{"compound": "reduced-density amorphous InGaZnO₄ (ρ = 5.24 g cm⁻³)", "system": "In atom (bonded to 5 O; 3.63 Å from the defect) at interstitial H (charge -1; as H on metal; nearest metals Ga at 1.6 Å, Zn at 2.4 Å, Zn at 2.4 Å, Zn at 2.8 Å and In at 3.0 Å)", "method": "LAK on r²SCAN geometries", "remark": "such values missed their lab check, which had only other elements; a learned potential made the glass; usually not the lowest form at this charge", "quadrupole coupling C_Q of ¹¹⁵In [MHz]": 260}